{"formula": "IrCuIn4", "sg": "P4/mmm", "xc": "r2SCAN", "shear modulus [GPa]": 32.0, "modulus of elasticity in tension [GPa]": 85.9, "Poisson's ratio ν": 0.34, "ρ [g/cm³]": 9.37, "bulk modulus −V(∂P/∂V) [GPa]": 91.7, "universal anisotropy index A^U": 0.00}
{"formula": "Y2Rh4Pt2B", "sg": "I4/mmm", "xc": "r2SCAN", "bulk elastic modulus [GPa]": 192}
{"formula": "Sr3Pd2Ga2", "sg": "Pbcm", "xc": "r2SCAN", "shortest Pd–Ga bond length [angstrom]": 2.64, "shortest Sr–Pd bond length [angstrom]": 3.10, "shortest Sr–Ga bond length [angstrom]": 3.13}
{"formula": "CaAl2Ge2", "sg": "P-3m1", "xc": "r2SCAN", "elastic constant C11 [GPa]": 149, "elastic constant C12 [GPa]": 36.4, "elastic constant C13 [GPa]": 26.1, "elastic constant C33 [GPa]": 111, "elastic constant C44 [GPa]": 41.5, "elastic constant C14 [GPa]": 7.4}